Computed values

The reaction C4H3S* + H2O → thiophene + OH* at a full inhibitor layer of thiophene (bound by thiophene → C4H3S* + ½ H2; 4.7 per nm²) on bare Cu(111) (1.48 nm² cell, gas at 10 Pa) was studied in transition-state theory on r2SCAN+rVV10 (remark: this method missed its lab check on layers' densities and losses; a higher saddle may lie on the way; includes a rearrangement of the surface; other bonds change too; the reference surface relaxed to a lower form; the surface rearranged as it relaxed), where its activation energy for reaction out of the adsorbed state from the Arrhenius equation at 250 °C equals 0.73 eV, its log10 A (s⁻¹), reaction from the adsorbed state, 250 °C equals 11.1 and its lg(k/s⁻¹) for the reaction starting from the adsorbed state, 250 °C equals 4.1.

Tetrakis(dimethylamido)hafnium adsorbed on a full inhibitor layer of aniline (bound by aniline + OH* → C6H6N* + H2O; 4.6 per nm²), less one molecule per cell, on surface-hydroxylated (-111)-oriented monoclinic HfO2 carrying 2.3 terminally bound and 2.3 bridged OH per nm² (A = 1.31 nm² per cell) was studied in r2SCAN+rVV10, where its minimum interatomic distance between Hf of the adsorbed molecule and H of the inhibitor layer equals 3.07 Å, its precursor Hf height relative to the top of the undisturbed layer (highest heavy atom) equals 2.9 Å and its net QTAIM (Bader) charge of the adsorbed species equals 0.00 e.

Within transition-state theory on rev-vdW-DF2//r2SCAN+rVV10, the reaction [C5H7O2]* + Ru(cymene)(chd) → [C5H7O2]Ru(cymene)* + chd (Ru(cymene)(chd) = (1,3-cyclohexadiene)(p-cymene)ruthenium) at a full inhibitor layer of acetylacetone (enol) (bound by Hacac → C5H7O2* + ½ H2; 2.5 per nm²) on clean Ru(0001) (at a gas pressure of 10 Pa, in a 1.57 nm² simulation cell) (remark: not checked against measurements; from a constrained structure, not a true saddle; other bonds change too; the products lie above the transition state; with estimated vibrations) is found to have a log10 of the net rate per site in s⁻¹ at 150 °C, ignoring competing reactions of -25.2, a log10 of the net rate per site in s⁻¹ at 250 °C, ignoring competing reactions of -20.0 and a log10 of the net rate per site in s⁻¹ at 350 °C, ignoring competing reactions of -16.6.

Within transition-state theory on rev-vdW-DF2//r2SCAN+rVV10, Mo(CO)6 adsorbed on a full inhibitor layer of butanoic acid (bound by nPrCOOH → C4H7O2* + ½ H2; 5.6 per nm²), less one molecule per cell, on bare (100) face of TiN (at a gas pressure of 10 Pa, in a 1.78 nm² simulation cell) (remark: not checked against measurements; with estimated vibrations) is found to have a log10(θ) at adsorption-desorption equilibrium for the intact molecule, 250 °C, reactions ignored of -10.3.

Within transition-state theory on r2SCAN+rVV10, the reaction C2H5O* → C2H5* + O* at a full inhibitor layer of ethanol (bound by EtOH → C2H5O* + ½ H2; 6.7 per nm²) on clean W(110) (A = 1.48 nm² per cell) (remark: this method missed its lab check on layers' densities and losses; a lower path may exist; the products may lie far above their lowest places; with estimated vibrations) is found to have a lg(k_rev/s⁻¹), T = 250 °C of -7.9.

Within r2SCAN+rVV10, SiH2I2 adsorbed on a full inhibitor layer of (dimethylamino)trimethylsilane (bound by SiMe3(NMe2) + H* → SiC3H9* + C2H7N; 2.8 per nm²), less one molecule per cell, on a-SiO2 slab with 4.1 surface OH per nm² (A = 1.45 nm² per cell) (remark: not checked against measurements; one patch of a glass that a learned potential made; the slab has a lower form) is found to have a molecular E_ads, negative for exothermic adsorption of -0.51 eV.

Within optB88-vdW//r2SCAN+rVV10, the reaction Ru(PhEt)(Et-chd) → Ru(PhEt)* + Et-chd (Ru(PhEt)(Et-chd) = (1-ethyl-1,4-cyclohexadiene)(ethylbenzene)ruthenium) on Mo native oxide, modeled as a-MoO3 with 4.1 OH/nm² (A = 1.46 nm² per cell) (remark: r2SCAN+rVV10 missed its lab check on barriers; a lower path may exist; from a constrained structure, not a true saddle; its electronic state is in doubt; one patch of a glass that a learned potential made) is found to have an activation energy from the adsorbed state of 0.99 eV and an E_TS relative to the separated reactants of -1.40 eV.